First-principles data

MS2 predicts that SrBaHfSnO6 [P4mm] (1 + 1 superlattice) has a conduction-band effective mass of 0.33 m_0.
DFT-PBEsol gives Ga3PAsSb [Cm] a conduction-band effective mass of 0.04 m_0.
DFT (r2SCAN) predicts that Al3PSb2 [Imm2] has a conduction-band effective mass of 0.37 m_0.
LAK predicts that CsKSn2P2 [P3m1] ((1+1) SL) has a conduction-band effective mass of 0.17 m_0.
DFT (LDA) predicts that NaLaTi2O6 [P4/mmm] has a conduction-band effective mass of 0.56 m_0.
DFT-PBEsol predicts that SnMgSiGeN4 [Pm] ((2+2) SL) has a conduction-band effective mass of 0.56 m_0.
DFT (LDA) gives TaNbN2 [Pmm2] (2 + 2 superlattice) a conduction-band effective mass of 0.47 m_0.
rev-vdW-DF2 gives Zn2SSe [P3m1] a conduction-band effective mass of 0.13 m_0.
DFT-PBEsol gives AlGaPAs [P-4m2] ((4+4) SL) a conduction-band effective mass of 0.33 m_0.
PBE+D3(BJ) predicts that Zn2SeTe [P3m1] has a conduction-band effective mass of 0.09 m_0.
LAK predicts that CsKSn2I6 [P4/mmm] ((1+1) SL) has a conduction-band effective mass of 0.12 m_0.
DFT-PBEsol predicts that HfTiSi2C4 [P3m1] ((2+2) SL) has a conduction-band effective mass of 0.55 m_0.